Computed values

tetragonal Hf₂PdH₂ (space group I4/mmm), neutral vacant hydrogen site (Va_H), 25-atom cell, μ_i = μ_i(pure element) by GGA-PBEsol → E_f 0.80 eV
tetragonal ordered Sn₀.₅Ge₀.₅Se₂ (space group P-42c), neutral vacant selenium site (Va_Se), 24-atom cell, μ_i = μ_i(pure element) by HSE → E_f 1.56 eV
monoclinic Y₄SiSeS₂ (space group P2/m), neutral vacant sulfur site (Va_S) (site 1 of 2), 32-atom cell, μ_i = μ_i(pure element) by r2SCAN+SOC (remark: doubtful: it includes the strain energy of another functional's geometry) → E_f 5.00 eV
Ga8Al3 (space group C2/m), neutral Ga vacancy (site 2 of 4), 44-atom cell, Ga-rich by PET-OMat-S (machine-learned potential) → E_f 0.16 eV
hexagonal Ti₂MoAlC₂ (space group P6₃mc), neutral titanium-on-aluminum antisite defect (Ti_Al), 48-atom cell, μ_i = μ_i(pure element) by N12 (remark: doubtful: it includes the strain energy of another functional's geometry) → E_f 0.91 eV
tetragonal Hf₂Pt₉Bi (space group P4/mmm), neutral vacant platinum site (Va_Pt) (site 2 of 4), 24-atom cell, μ_i = μ_i(pure element) by GGA-PBEsol → E_f 2.18 eV
Mg2Pt3Pd8 (space group P-1), neutral Pd vacancy (next to 2 Mg, 8 Pd and 2 Pt), 26-atom cell, from the pure elements by HSE (remark: doubtful: it includes the strain energy of another functional's geometry) → E_f 1.25 eV
orthorhombic Sr₂CaIr (space group Pnma), neutral vacant calcium site (Va_Ca), 32-atom cell, μ_i = μ_i(pure element) by PET-OMat-S (machine-learned potential) → E_f 1.88 eV
trigonal Ba₃Ti₂SnO₉ (space group P-3m1), neutral interstitial oxygen (Oᵢ), 30-atom cell, μ_i = μ_i(pure element) by GGA-PBEsol → E_f 1.76 eV
tetragonal La₂Pt₄InSi₃ (space group P-4m2), neutral vacant silicon site (Va_Si) (4-fold site), 30-atom cell, μ_i = μ_i(pure element) by r²SCAN → E_f 1.40 eV
rhombohedral VIn₂AlO₆ (space group R3), neutral vacant oxygen site (Va_O) (site 2 of 2), 40-atom cell, μ_i = μ_i(pure element) by r2SCAN+rVV10 (remark: doubtful: it includes the strain energy of another functional's geometry) → E_f 4.76 eV
orthorhombic ordered Hg₀.₅Zn₀.₅Te (space group Pna2₁), neutral vacant tellurium site (Va_Te) (site 1 of 2), 32-atom cell, μ_i = μ_i(pure element) by LDA (remark: doubtful: it includes the strain energy of another functional's geometry) → E_f 2.86 eV